DFT results

* Ba₃CrO₅ (barium chromium oxide) in I4/mcm, No. 140: r²SCAN linear response, Monte Carlo Néel temperature from linear-response theory 7.0 K
* NaFeO₂ (sodium iron oxide) in Pna2₁, No. 33, transition: Néel: r²SCAN+U linear response, Monte Carlo Néel temperature from linear-response theory 701 K; vs observed: Néel temperature = 723 K (β, orthorhombic)